When electron-induced dipolar dissociation (DD) of an isolated Si(NH2) molecule into Si⁺ and [NH2]⁻ is calculated with r2SCAN-D4//ωB97X-D3(BJ) (remark: not checked against measurements), the thermochemical threshold Eth(0 K) is 12.06 eV.

We ran r²SCAN on a free-standing 1.27 nm diameter [111] nanowire of Cu [Fm-3m] (69 atoms per repeat) (remark: not checked against measurements) and found that its energy per atom relative to the bulk crystal at 0 K is 0.431 eV atom⁻¹ and its energy relative to bulk, normalised to the nominal surface area (T = 0 K) is 1.92 J/m².

When atomic I adlayer on Pt(111) (1.29 nm² cell) is calculated with rev-vdW-DF2, the work function at a coverage of 0.8 per nm² is 5.51 eV, the mean Bader partial charge summed over each adsorbate, at 0.8 adsorbates per square nanometer is 0.18 e, the work function at a coverage of 1.6 per nm² is 5.19 eV, the mean Bader partial charge summed over each adsorbate, at 1.6 adsorbates per square nanometer is 0.14 e, the work function at a coverage of 2.3 per nm² is 4.95 eV and the mean Bader partial charge summed over each adsorbate, at 2.3 adsorbates per square nanometer is 0.12 e.

When a near-interface Ge vacancy in a pseudomorphic Si0.5Ge0.5/Si(001) heterostructure (7.8 Å into the Si0.5Ge0.5 from interface 1, at a site bonded to 2 Ge + 2 Si, Fermi level at the VBM of Si0.5Ge0.5, against Ge) is calculated with HSE06 (remark: one site in one model; a nearby site is lower; a lower state of another sort isn't counted; not checked against measurements), the formation energy (q = 0) is 3.23 eV and the formation energy (q = -1) is 3.57 eV.

We ran CCSD(T)//ωB97X-D3(BJ) on the gas-phase dissociative electron attachment e⁻ + RuH(CO)3 → RuH(CO)2⁻ + CO (remark: not checked against measurements) and found that its thermochemical threshold Eth(0 K) is -0.42 eV.

We ran r²SCAN on substitutional Cu solute on the Ir site at a coherent (111) twin boundary in cubic Ir (iridium) [Fm-3m] and found that its Bader charge of Cu at the site nearest the fault plane is 0.39 e, its shortest interatomic distance from Cu at the site adjacent to the fault plane (closest site) is 2.717 Å, its Q_Bader(Cu), far from the fault is 0.40 e, its nearest-neighbor distance of Cu far from the fault is 2.711 Å and its relaxation volume far from the fault is -1.9 Å^3.

We ran transition-state theory on rev-vdW-DF2//r2SCAN+rVV10 on the reaction Mo(CO)6 → Mo(CO)5* + CO on (0001)-oriented β-Si3N4 surface functionalized with chlorine at 6.0 atoms/nm² and NH at 6.0 groups/nm² (1.50 nm² cell, gas at 10 Pa) (remark: this method missed its lab check on sticking probabilities) and found that its lg(r_net / s⁻¹) per site, competing pathways excluded, T = 150 °C is -15.0, its lg(r_net / s⁻¹) per site, competing pathways excluded, T = 250 °C is -12.0, its lg(r_net / s⁻¹) per site, competing pathways excluded, T = 350 °C is -9.9 and its lg(r_net / s⁻¹) per site, competing pathways excluded, T = 450 °C is -8.4.

We ran r2SCAN-D4//ωB97X-D3(BJ) on the gas-phase DEA pathway from GeF(OH)2 to the fragment anion OH⁻ and its neutral counterpart GeF(OH) (remark: not checked against measurements) and found that its thermochemical threshold Eth(0 K) is 0.48 eV.

When gaseous WHCl3 (name: trichlorohydridotungsten) is calculated with ωB97M-V//ωB97X-D3(BJ), the W 5d weight in the excess-electron MO of the relaxed anion is 70 %, the Cl 3p weight in the excess-electron MO of the relaxed anion is 22 % and the RMS orbital radius of the additional electron in the relaxed negative ion is 1.7 Å.

When V_O with 2 N substituting for 2 adjacent O, near the amorphous HfO2/amorphous InGa3Zn2O8 interface (0.7 Å into the amorphous InGa3Zn2O8 from interface 1) is calculated with HSE06 (remark: one site in one model; the defect moves or rebonds away from this site), the spin-only total magnetic moment of the supercell, charge state +2 is 0.00 μ_B.

When vacant O site near the boundary between non-crystalline HfO2 and non-crystalline In3GaZn2O8 (1.7 Å into the amorphous In3GaZn2O8 from interface 1, at a site bonded to 1 Ga + 2 In + 1 Zn) is calculated with HSE06 (remark: one site in one model), the spin-only total magnetic moment of the supercell, charge state +2 is 0.00 μ_B and the shortest In···In separation across the vacancy, charge state +2 is 3.58 Å.

We ran scalar-relativistic CCSD(T) on the nickel–krypton neutral-atom pair in isolation (lowest electronic state found, spin-unrestricted) (remark: unlike r2SCAN's) and found that its 2M_S at R = 0.5 Å is 0.00.

We ran r2SCAN+rVV10 on a surface Rh atom (bonded to 9 Rh, and to C of the adsorbate; 0.1 Å above the adsorbate-free surface's top heavy atom) beside reacted GaEt3 (split into C2H5Ga (on Rh) and 2 × C2H5 (on Rh)) on bare Rh(111) slab (coverage 1.01 per nm²) (remark: other products may be lower) and found that its Rh-Rh bond length (min) is 2.63 Å, its d_max(Rh–Rh) is 2.78 Å and its rhodium–carbon bond distance to the adsorbate is 2.10 Å.

When Ca-Si co-doped wurtzite AlN with 8.33% Ca and 8.33% Si on the cation sites ((0001) film at -2% biaxial strain, one quasi-random Al40Ca4Si4N48 cell) is calculated with r2SCAN+rVV10, the effective coordination number of aluminum is 3.9, the mean interatomic distance from Al to its bonded neighbors is 1.874 Å, the effective coordination number of calcium is 4.0, the mean interatomic distance from Ca to its bonded neighbors is 2.201 Å, the effective coordination number of silicon is 3.9 and the mean interatomic distance from Si to its bonded neighbors is 1.773 Å.

When the dissociation of SiCl2N(C(CH3)(NCH3))(CH3)* into SiClN(C(CH3)(NCH3))(CH3)* and Cl* on Si-terminated IrSi(011) (b < a < c setting) is calculated with RPBE//rev-vdW-DF2, the forward activation barrier from the adsorbed reactant is 0.10 eV.

When a lone Cu adatom on two epitaxial Nb monolayers strained to the in-plane lattice of the underlying Mo(110) is calculated with r2SCAN+rVV10 (remark: this method missed its lab check on metal adatoms; the added element's arrangement is assumed), the ΔE_ads from the free atom (negative = exothermic) is -3.786 eV.